DFT results

We ran ωB97X-D3(BJ) on gaseous RuClBr⁻ (quartet, anion of: bromochlororuthenium) and found that its internuclear separation R(Ru–Cl) is 2.313 angstrom, its internuclear separation R(Ru–Br) is 2.442 angstrom and its ∠Br–Ru–Cl is 179 °.

We ran DFT-r2SCAN on a Ta substitutional in body-centered cubic molybdenum (remark: the same calculation in PBEsol missed its lab check) and found that its relaxation volume is 2.0 Å3, its slope of the defect formation energy versus biaxial strain in the (110) plane (tensile positive) is -38 meV/% and its strain derivative of the defect formation energy under uniaxial tension along [100] is -18 meV/%.